First-principles data

1. La2PtAuZn4 [Amm2], neutral vacant lanthanum site (next to 3 Au and 10 Zn), calculated in a cell of 32 atoms: DFT (PBEsol) mean density of states in a window of roughly ±0.4 eV centred on E_F 0.553 states/eV per atom
2. (010)-oriented K3BiO4 surface [P-1], slab thickness = 12.3 Å: DFT-LDA E_vac − E_CBM 3.83 eV
3. (100)-oriented Ba2MgAsSb surface [Cmc21], slab thickness = 4.7 Å: r2SCAN meta-GGA VBM depth below vacuum 2.55 eV
4. MgGaAlSe2STe [P1]: mBJ direction-averaged hole mass m_h (harmonic mean) 1.206 mₑ